DFT results

With r2SCAN+U, we obtain for monoclinic C1 Li1 Mn1 Na1 O7 P1 (P21, no. 4) an electron effective mass for density of states calculations of 3.0 mₑ, an effective conduction band density of states (300 K) of 1.3e+20 cm⁻³, a splitting between the lowest CB and the next like-spin CB of 0.24 eV, an energy of the opposite-spin conduction band minimum above the CBM of 2.33 eV, a hole eff. mass of 7.6 mₑ and a density of states effective mass of holes of 8.2 mₑ.
Calculations on Ba2Pb(AsO4)2 (R-3m) with DFT-r2SCAN yield a calculated E_gap of 4.5 eV.
Calculations on Zr4VZn3 (P4/mmm) with DFT-r2SCAN yield a shear elastic modulus of 48.9 GPa, a Young's modulus of 128 GPa, a Poisson's ratio (μ) of 0.31, a D_calc of 6.80 g/cm³, a bulk modulus under hydrostatic loading of 112 GPa and a universal anisotropy index A^U of 1.2.
With r2SCAN+U, we obtain for monoclinic Mo1 O4 V1 Zn1 (C2/c, no. 15) an E_hull of 7 meV/atom and a D_calc of 5.79 g/cm³.
With DFT-r2SCAN, we obtain for Zr3Ni7P4 (C2/m) a NN Ni–P separation of 2.25 angstrom and a NN Zr–P separation of 2.70 angstrom.
Calculations on monoclinic Ba4 Br2 Pd1 S1 (P2/m, no. 10) with DFT-HSE06 yield a largest magnitude of the magnetisation integrated over one Ba-centred atomic sphere of 0.10 μ_B.
Calculations on monoclinic Ag2 Hg1 S1 Se3 Si1 (Cm, no. 8) with r2SCAN+rVV10 yield a band gap pressure coefficient of 105 meV/GPa, a calculated slope of E_g versus the natural logarithm of volume of -4.76 eV, a calculated change in the smallest direct energy gap per unit volumetric strain of -3.81 eV and a bulk modulus under hydrostatic loading of 45.2 GPa.
Calculations on monoclinic Er1 O9 P3 (Cc, no. 9) with r2SCAN shifted to the HSE06 gap yield a static refractive index n(0) of 1.55, an ε_inf of 2.41, a refractive index at a wavelength of 589 nm of 1.56, a birefringence Δn at long wavelengths of 0.014, a refractive-index anisotropy at 589 nm of 0.015 and an Abbe no. of 79.